Computed values

## silicon (111) surface with one Si–H bond per top-layer atom, reaction Si-H* + MgCp2 → Si-Mg(C5H5)* + CpH (ligand exchange on a hydrogen-ended surface), cell area 1.15 nm²
r2SCAN+rVV10 results
remark: its k-points omit Γ, so the gap may be too wide
lowest unoccupied level of the slab (after the step, with any gaseous product gone, relative to vacuum): -3.30 eV